crystal & symmetry & method & result \\
\hline
rhombohedral VLuO$_{3}$ & No. 148 & DFT (r2SCAN) & calculated band gap 0.59 eV \\
monoclinic Fe$_{4}$KS$_{5}$ & No. 12 & DFT (r2SCAN) & volume per atom 24.1 Å3/atom \\